First-principles data

With r2SCAN+rVV10 with HSE06 band edges, we obtain for antisite Mg on the Hg sublattice (MgHg) in magnesium mercury telluride Mg<sub>3</sub>HgTe<sub>4</sub> in P-43m, No. 215 (in the growth that favours it most) a formation energy E<sub>f</sub> of the defect with charge +2 for a Fermi level at the top of the valence band of 0.90 eV and a formation energy E<sub>f</sub> of the defect with charge 0 for a Fermi level at the top of the valence band of -0.05 eV. With r²SCAN, we obtain for the (100) surface of B2 MgAu in Pm-3m (ending in Au over Mg) a WF of 4.68 eV.